Computed values

Within r²SCAN+D3(BJ), C₂CuN₂S₂ in P2₁/c is found to have a net spin moment of 0.14 μ_B/atom. NiIr₃ in Pm3̄m was studied in DFT-HSE06 (remark: doubtful), where its net spin moment equals 0.81 μ_B/atom.